First-principles data

compound  space group  functional  average volume per atom [A^3/atom]
cubic AgMoO₃  Pm3̄m  r2SCAN meta-GGA  11.8